First-principles data

1. cubic Ca6N2SbAs in No. 225, +2.4% biaxial strain in the (110) plane: HSE06@PBE calculated Eg (direct) 1.501 eV
2. monoclinic Ge8S3Se5 in No. 10: TPSS (remark: doubtful: it includes the strain energy of another functional's geometry) formation enthalpy -0.23 eV per atom
3. GeSb2Se4, sheet, +1% uniaxial strain in its plane, at right angles to a shortest lattice vector: rev-vdW-DF2 E_strain 0.508 meV/atom, uniaxial membrane stress (negative in compression) 0.836 N/m
4. tetragonal VScCa2O6 in No. 87: r2SCAN+rVV10 mean atomic volume 11.3 Å^3/atom
5. cubic TiHfSr2O6 in No. 225: PBEsol ρ 6.484 g/cm^3, mean nearest-neighbour (NN) spacing 2.133 angstrom, lattice parameter a 7.988 angstrom, average of the 8 shortest interatomic distances from the Sr site 2.825 angstrom
6. trigonal ZnMgO2 in No. 156: PBE low-frequency dielectric constant 7.9
7. cubic perovskite lead(II) titanate, started as Pm-3m: MS2 calculated bandgap energy 1.84 eV
8. Co2AgCu3 in Pm, on the lattice of Pt2AgCu3: RPBE total magnetic moment per atom 0.59 Bohr magnetons per atom
9. NiIn2O4 in Fd-3m: LDA electronic density of states near the Fermi level (within about 0.4 eV) 0.486 states/eV per atom, spin polarisation of the electronic states near the Fermi level -99.23 %, maximum spin magnetic moment on a single atom 1.574 μB
10. monoclinic GaIn2Te2S2 in No. 6, +3% uniaxial strain along [100]: PBE+D3(BJ) mean atomic volume 28.7 Å^3/atom
11. orthorhombic NiIrRu2 in No. 25, +0.5% uniaxial strain along [100]: WC electronic density of states near the Fermi level (within about 0.2 eV) 1.178 states/eV per atom, mean Fermi speed 3.132 10⁵ m/s
12. monoclinic InB5N3As3 in No. 8: vdW-DF-cx (remark: doubtful: it includes the strain energy of another functional's geometry) formation enthalpy -0.28 eV per atom